| Formula | Symmetry | System | Method | Remark | Substitution energy [eV] |
|---|---|---|---|---|---|
| SrZn2 | P63/mmc | Al substituting for Zn (6-fold site), 1 in 24 | HSE06 | - | -0.29 |
| Cu2ZnSiSe4 | Pmn21 | Au substituting for Cu, 1 in 8 | r2SCAN | - | 0.85 |
| CdHg3Te4 | P-4m2 | Au substituting for Hg (site 2 of 2), 1 in 12 | HSE06 | doubtful: it includes the strain energy of another functional's geometry | 0.92 |
| trigonal Co₂AlSi₂ | P3̄m1, #164 | As at the Si position (As_Si), 1/18 substitution | BEEF-vdW | - | 1.05 |
| KH | Fm-3m | Rb substituting for K, 1 in 16 | LDA | doubtful: it includes the strain energy of another functional's geometry | 0.12 |
| Sr3Zn3Ga | P-1 | Cu substituting for Zn (next to 2 Zn), 1 in 12 | r2SCAN+SOC | doubtful: it includes the strain energy of another functional's geometry | 0.37 |
| HgSnBi2 | Fm-3m | Al substituting for Sn, 1 in 8 | PBEsol | doubtful | 0.18 |
| tetragonal Ga₂Te₃ | I4₁md, #109 | Si at the Ga position (Si_Ga), 1/12 substitution | HSE06 | doubtful: it includes the strain energy of another functional's geometry | 1.88 |
| Fe3Si | Fm-3m | As substituting for Fe (next to 4 Fe and 4 Si), 1 in 24 | LDA | doubtful: it includes the strain energy of another functional's geometry | 2.84 |
| delafossite YCuO2 | R-3m | W substituting for Cu, 1 in 13 | LDA | doubtful: it includes the strain energy of another functional's geometry | 2.05 |
| rocksalt InP | - | N at the P position (N_P), 1/16 substitution | r2SCAN | doubtful | 1.20 |
| monoclinic KAuS₃ | C2/c, #15 | Sr at the K position (Sr_K), 1/6 substitution | HSE06 | doubtful: a missing or small moment may come from starting with too little spin, or none | -0.22 |
| orthorhombic Ti₃NbGe₈ | C222, #21 | Hf at the Nb position (Hf_Nb), 1/4 substitution | r2SCAN+SOC | doubtful: it includes the strain energy of another functional's geometry | -0.20 |
| tetragonal CdZnSi₂As₄ | I4̄, #82 | Tl at the Cd position (Tl_Cd), 1/5 substitution | optB88-vdW | doubtful: it includes the strain energy of another functional's geometry | 1.37 |
| ramsdellite TiO₂ | Pnma, #62 | Se at the Ti position (Se_Ti), 1/8 substitution | r2SCAN+rVV10 | - | 8.44 |
| Cs2NbOCl5 | I4mm | Se substituting for Cl (site 1 of 2), 1 in 20 | HSE06 | - | 2.99 |